Simulation summary

Task: estimate the r2SCAN result for perovskite CdHfO3.
Answer: calculated density 9.05 g cm⁻³, energy above the convex hull of competing phases 18 meV per atom and cohesive energy of the solid 5.96 eV/atom